Calculations on the (110) surface plane of NiZnGa4 in No. 140 with r2SCAN meta-GGA (remark: on the second side of (110), N next to Ga, H to Ni) yield a barrier to splitting adsorbed NH3 in r2SCAN of 1.24 eV, a barrier to splitting gaseous NH3 in r2SCAN of 0.69 eV, an energy of NH3's fragments side by side in r2SCAN of 0.07 eV and a transition-state energy for splitting NH3 in r2SCAN of 0.693 eV.
Calculations on the (100) surface of Mn3GaC in Pm-3m with r2SCAN meta-GGA (remark: on the MnGa side of (100), N next to Mn, H to Ga) yield a barrier to splitting adsorbed NH3 in r2SCAN of 1.50 eV, a barrier to splitting gaseous NH3 in r2SCAN of 0.33 eV and a transition-state energy for splitting NH3 in r2SCAN of 0.326 eV.